Simulation summary

SiH₃SiH₂ on I-precovered Mo(321) (6.3 I/nm²), 1.11 nm² cell
functional: RPBE//rev-vdW-DF2
remark: the same calculation in rev-vdW-DF2 missed its lab check on clean surfaces; the layer rearranges into a higher form than its reference, and a lower one may exist; an adsorbate has partly split; an adsorbed state may be short-lived
change in adsorption energy from the clean surface (positive if weaker): 2.16 eV

Cu(P(CH3)3)(acac) adsorbed on Al-terminated θ-CuAl2(001) precovered with 5.5 CH3 per nm², 1.83 nm² cell, acac: acetylacetonate
functional: optB88-vdW//rev-vdW-DF2
remark: the same calculation in rev-vdW-DF2 missed its lab check on clean surfaces; the surface itself rearranges; the layer rearranges into a higher form than its reference, and a lower one may exist; it may split as it lands; a bond is so stretched that an adsorbate may be little more than its pieces; the clean surface was searched harder than the layer
change in adsorption energy from the clean surface (positive if weaker): 0.77 eV